C6Ca2PdSi [P-6m2] by r²SCAN, from the optical spectrum => plasma energy of the free electrons 4.12 eV